At the r²SCAN level, Zr2TiInO (space group P4/mmm) shows a mean atoms-in-molecules (AIM) basin volume for Zr of 17.0 Å3, a mean atoms-in-molecules (AIM) basin volume for Ti of 13.8 Å3, a mean atoms-in-molecules (AIM) basin volume for In of 27.2 Å3 and a mean atoms-in-molecules (AIM) basin volume for O of 10.2 Å3.
At the r²SCAN level, VMn2Ru (space group F-43m) shows a mean atoms-in-molecules (AIM) basin volume for V of 10.6 Å3, a mean atoms-in-molecules (AIM) basin volume for Mn of 12.3 Å3 and a mean atoms-in-molecules (AIM) basin volume for Ru of 19.4 Å3.
At the r²SCAN level, Sr2Au7In2 (space group C2/m) shows a mean atoms-in-molecules (AIM) basin volume for Sr of 18.7 Å3, a mean atoms-in-molecules (AIM) basin volume for Au of 24.4 Å3 and a mean atoms-in-molecules (AIM) basin volume for In of 21.8 Å3.
At the r²SCAN level, CeEuAu2 (space group P21/m) shows a mean atoms-in-molecules (AIM) basin volume for Ce of 23.2 Å3, a mean atoms-in-molecules (AIM) basin volume for Eu of 21.4 Å3 and a mean atoms-in-molecules (AIM) basin volume for Au of 31.4 Å3.
At the r2SCAN+rVV10 level, C12H16Cl6N2O3 (space group P2/c) shows a mean atoms-in-molecules (AIM) basin volume for C of 10.5 Å3, a mean atoms-in-molecules (AIM) basin volume for H of 3.2 Å3, a mean atoms-in-molecules (AIM) basin volume for O of 20.1 Å3, a mean atoms-in-molecules (AIM) basin volume for N of 13.1 Å3 and a mean atoms-in-molecules (AIM) basin volume for Cl of 32.4 Å3.
According to r²SCAN, YAl4Sn (space group F-43m) has a mean atoms-in-molecules (AIM) basin volume for Y of 16.4 Å3, a mean atoms-in-molecules (AIM) basin volume for Al of 19.2 Å3 and a mean atoms-in-molecules (AIM) basin volume for Sn of 25.9 Å3.
According to r²SCAN, RhPdPtCu (space group P4mm) has a mean atoms-in-molecules (AIM) basin volume for Rh of 14.0 Å3, a mean atoms-in-molecules (AIM) basin volume for Pd of 15.0 Å3, a mean atoms-in-molecules (AIM) basin volume for Pt of 16.3 Å3 and a mean atoms-in-molecules (AIM) basin volume for Cu of 10.6 Å3.
According to r²SCAN, Y4Mg5In (space group C2/m) has a mean atoms-in-molecules (AIM) basin volume for Y of 22.1 Å3, a mean atoms-in-molecules (AIM) basin volume for Mg of 25.9 Å3 and a mean atoms-in-molecules (AIM) basin volume for In of 45.0 Å3.
At the r2SCAN+rVV10 level, HgCdCl2 (space group R-3m) shows a mean atoms-in-molecules (AIM) basin volume for Hg of 39.8 Å3, a mean atoms-in-molecules (AIM) basin volume for Cd of 15.5 Å3 and a mean atoms-in-molecules (AIM) basin volume for Cl of 27.7 Å3.
According to r²SCAN, Hf2ZrCoIr2Al3 (space group Amm2) has a mean atoms-in-molecules (AIM) basin volume for Hf of 13.3 Å3, a mean atoms-in-molecules (AIM) basin volume for Zr of 13.4 Å3, a mean atoms-in-molecules (AIM) basin volume for Co of 25.0 Å3, a mean atoms-in-molecules (AIM) basin volume for Ir of 28.1 Å3 and a mean atoms-in-molecules (AIM) basin volume for Al of 9.1 Å3.
According to r²SCAN, ZrAuAl (space group P-62m) has a mean atoms-in-molecules (AIM) basin volume for Zr of 14.7 Å3, a mean atoms-in-molecules (AIM) basin volume for Au of 31.6 Å3 and a mean atoms-in-molecules (AIM) basin volume for Al of 9.4 Å3.
At the r2SCAN+rVV10 level, Cs2AgScBr6 (space group Fm-3m) shows a mean atoms-in-molecules (AIM) basin volume for Cs of 38.3 Å3, a mean atoms-in-molecules (AIM) basin volume for Ag of 19.1 Å3, a mean atoms-in-molecules (AIM) basin volume for Sc of 10.3 Å3 and a mean atoms-in-molecules (AIM) basin volume for Br of 36.5 Å3.
At the r²SCAN level, Zr3Cu2Zn7 (space group R-3m) shows a mean atoms-in-molecules (AIM) basin volume for Zr of 16.5 Å3, a mean atoms-in-molecules (AIM) basin volume for Cu of 14.6 Å3 and a mean atoms-in-molecules (AIM) basin volume for Zn of 15.4 Å3.
At the r²SCAN level, Ga3Bi (space group P63/mmc) shows a mean atoms-in-molecules (AIM) basin volume for Ga of 20.0 Å3 and a mean atoms-in-molecules (AIM) basin volume for Bi of 31.3 Å3.
At the r²SCAN level, LiNpTi2O8 (space group C2/m) shows a mean atoms-in-molecules (AIM) basin volume for Li of 3.0 Å3, a mean atoms-in-molecules (AIM) basin volume for Np of 13.0 Å3, a mean atoms-in-molecules (AIM) basin volume for Ti of 7.2 Å3 and a mean atoms-in-molecules (AIM) basin volume for O of 13.5 Å3.
At the r²SCAN level, NbBe12 (space group I4/mmm) shows a mean atoms-in-molecules (AIM) basin volume for Nb of 15.3 Å3 and a mean atoms-in-molecules (AIM) basin volume for Be of 4.4 Å3.
At the r²SCAN level, Ca2BiIrO6 (space group R-3) shows a mean atoms-in-molecules (AIM) basin volume for Ca of 12.2 Å3, a mean atoms-in-molecules (AIM) basin volume for Bi of 17.6 Å3, a mean atoms-in-molecules (AIM) basin volume for Ir of 11.4 Å3 and a mean atoms-in-molecules (AIM) basin volume for O of 13.6 Å3.
According to r²SCAN, RbK2HgF6 (space group P21/c) has a mean atoms-in-molecules (AIM) basin volume for Rb of 26.2 Å3, a mean atoms-in-molecules (AIM) basin volume for K of 20.2 Å3, a mean atoms-in-molecules (AIM) basin volume for Hg of 16.2 Å3 and a mean atoms-in-molecules (AIM) basin volume for F of 17.6 Å3.
At the r²SCAN level, La2RhIr (space group Amm2) shows a mean atoms-in-molecules (AIM) basin volume for La of 21.7 Å3, a mean atoms-in-molecules (AIM) basin volume for Rh of 24.5 Å3 and a mean atoms-in-molecules (AIM) basin volume for Ir of 27.1 Å3.
At the r²SCAN level, CrZn3 (space group Cmcm) shows a mean atoms-in-molecules (AIM) basin volume for Cr of 12.7 Å3 and a mean atoms-in-molecules (AIM) basin volume for Zn of 14.7 Å3.
At the r2SCAN+rVV10 level, TlGaHfBr6 (space group P-31c) shows a mean atoms-in-molecules (AIM) basin volume for Tl of 32.9 Å3, a mean atoms-in-molecules (AIM) basin volume for Ga of 23.5 Å3, a mean atoms-in-molecules (AIM) basin volume for Hf of 12.6 Å3 and a mean atoms-in-molecules (AIM) basin volume for Br of 39.3 Å3.
At the r²SCAN level, ScCo5Ga7 (space group Imm2) shows a mean atoms-in-molecules (AIM) basin volume for Sc of 11.2 Å3, a mean atoms-in-molecules (AIM) basin volume for Co of 12.7 Å3 and a mean atoms-in-molecules (AIM) basin volume for Ga of 14.5 Å3.
According to r²SCAN, MoSi2-type Au2Al has a mean atoms-in-molecules (AIM) basin volume for Au of 21.3 Å3 and a mean atoms-in-molecules (AIM) basin volume for Al of 6.5 Å3.
At the r²SCAN level, Tl2SrNb6Cl18 (space group R-3) shows a mean atoms-in-molecules (AIM) basin volume for Tl of 32.1 Å3, a mean atoms-in-molecules (AIM) basin volume for Sr of 19.4 Å3, a mean atoms-in-molecules (AIM) basin volume for Nb of 13.8 Å3 and a mean atoms-in-molecules (AIM) basin volume for Cl of 27.8 Å3.